HgGaAsS (#160)
functional: HSE06
calculated E_gap: 0.84 eV